| Formula | Space group | Case | Functional | Remark | Result | measured |
|---|---|---|---|---|---|---|
| Ga$_{6}$In$_{2}$Se$_{5}$Te$_{3}$ | P3m1 | pressurized to 2 GPa | r2SCAN+D3(BJ) | - | volume strain ε$_{V}$ -5.848 % | - |
| Ge$_{2}$NiPdPt$_{2}$Si$_{2}$ | Pm | sheared by +6.75% between the [100] and [001] axes | GGA-PBE | - | DOS near E$_{F}$ (about ±0.2 eV) 0.297 states/eV per atom | - |
| CoNi$_{3}$Si$_{8}$ | P4/mmm | under biaxial strain of +1% in the (001) plane | GFN1-xTB (tight binding) | - | strain energy 0.773 meV atom⁻¹; average in-plane normal stress (+ tensile, − compressive) 0.854 GPa | - |
| CoRh | P$\bar{6}$m2 | under biaxial strain of -1.2% in the (10$\bar{1}$0) plane | rSCAN | - | DOS near E$_{F}$ (about ±0.2 eV) 0.775 states/eV per atom; ⟨v$_{F}$⟩ 4.609 10⁵ m/s; spin polarization near the Fermi level -46.69 %; maximum spin magnetic moment on a single atom 2.072 Bohr magnetons | - |
| CuF$_{4}$Ni | Cmmm | -1.5% strain applied along the [100] axis | GGA-PBE | doubtful | mean atomic volume 11.6 Å³ per atom | - |
| ordered Ga$_{0.5}$Al$_{0.5}$As | P3m1 | under biaxial strain of +1.2% in the (0001) plane | LAK | - | m$_{h}$* (harmonic average over directions) 0.221 mₑ; strain energy 3.630 meV atom⁻¹; average in-plane normal stress (+ tensile, − compressive) 1.945 GPa | - |
| IrNiSi2 | Pmc21 | - | MACE-MPA-0 (machine-learned potential) | - | mean atomic volume 13.3 Å³ per atom | - |
| LaO$_{6}$RbSrW | F$\bar{4}$3m | - | r2SCAN meta-GGA | - | electron effective mass 0.69 mₑ | - |
| AgAuSn$_{8}$ | C222 | - | GGA-PBEsol | - | theoretical electronic band gap 0.00 eV | - |
| WTiMo2Te8 | Pmm2 | - | rev-vdW-DF2 | - | E$_{form}$ -0.27 eV per atom | - |
| Cd1 Mo1 O6 Te1 | P-42_1m | (001) in-plane biaxial strain of -4.5% | rev-vdW-DF2 | - | perpendicular strain ε$_{⊥}$ along the (001) normal 3.638 % | - |
| BiIO$_{2}$Sr | Cmcm | uniaxial ε_[100] = -1.5%, ε$_{⊥}$ = 0 | r2SCAN meta-GGA | - | theoretical direct gap E$_{g}$,dir 3.793 eV | - |
| sellaite (magnesium fluoride) | - | under biaxial strain of -1.5% in the (001) plane | GGA-PBE | - | static dielectric constant 5.4 | unstrained MgF2 (P42/mnm): static permittivity = 5.5 |
| CuGaO$_{8}$W$_{2}$ | C2/c | under biaxial strain of -2% in the (100) plane | GGA-PBEsol | - | theoretical electronic band gap 0.80 eV | - |
| AlAs$_{2}$Ga$_{5}$P$_{4}$ | Cm | - | HSE06@PBE | - | theoretical electronic band gap 2.10 eV | - |
| ordered Sn$_{0.1}$Si$_{0.4}$Ge$_{0.5}$ | Cm | under biaxial strain of +2.4% in the (010) plane | GGA-PBE | - | strain energy 12.46 meV atom⁻¹; average in-plane normal stress (+ tensile, − compressive) 3.393 GPa | - |